## Ge(001)-(2×1), bare except at the reaction site, reaction BCl* → B* + Cl* (decomposition of an adsorbed fragment; the group's Cl moves to a surface Ge atom that is two bonds from its site) bridging the two atoms of one dimer (Ge and Ge), 2.56 nm² supercell
r2SCAN+rVV10 results
new Cl-Ge bond length in the product: 2.22 Å